Simulation summary

LAK on r2SCAN geometries predicts that an O atom (bonded to 1 In and 2 Ga; 3.45 Å from the defect) at an O vacancy (charge 0; the missing O was bonded to 1 In and 2 Zn; nearest metals Zn at 1.6 Å, In at 1.8 Å, Zn at 2.1 Å, Zn at 3.8 Å and In at 4.0 Å) in a-InGaZnO₄ at a low density of 5.24 g/cm³ (remark: such values missed their lab check; a learned potential made the glass) has a quadrupole coupling C_Q of ¹⁷O of -5.03 MHz.